Calculated properties

crystal	symmetry	system	functional	result
CaIrZn	Imma	-	r2SCAN+SOC	density of states N(E) averaged over approximately E_F ± 0.2 eV 0.631 states/eV per atom
ScRuNiIn	F-43m	-	DFT-PBEsol	density of states N(E) averaged over approximately E_F ± 0.2 eV 0.348 states/eV per atom; Fermi velocity averaged over the Fermi surface 3.738 10⁵ m/s; VRH shear modulus G 63.16 GPa; Hill-averaged Young's modulus 166.8 GPa; second-order elastic constant C11 212.5 GPa; second-order elastic constant C12 125.8 GPa
La₂PdSi₃	Pmm2	(001) biaxial strain, ε = +2%	DFT-PBEsol	density of states N(E) averaged over approximately E_F ± 0.2 eV 0.438 states/eV per atom; strain energy 8.437 meV atom⁻¹; mean in-plane stress σ_∥ (positive = tensile) 3.114 GPa
RhPdCuAl	F4̄3m	(111) biaxial strain, ε = +3%	r2SCAN+D3(BJ)	density of states N(E) averaged over approximately E_F ± 0.2 eV 0.253 states/eV per atom; Fermi velocity averaged over the Fermi surface 6.787 10⁵ m/s; strain energy 27.12 meV atom⁻¹; mean in-plane stress σ_∥ (positive = tensile) 10.58 GPa